| Formula | Symmetry | Case | Theory | Remark | Surface energy σ [J m-2] |
|---|---|---|---|---|---|
| HfTa3Si2 | Fmm2 | (010) surface | r2SCAN meta-GGA | - | 2.92 |
| Y3IrO6 | R-3 | (21-31) surface | r2SCAN meta-GGA | may be polar | 1.35 |
| P2 Sr1(010) surface | P21/c | - | r2SCAN+rVV10 | - | 0.72 |
| Ni4 O9 V2(10-14) surface | P-3c1 | - | r2SCAN+U | may be polar | 1.19 |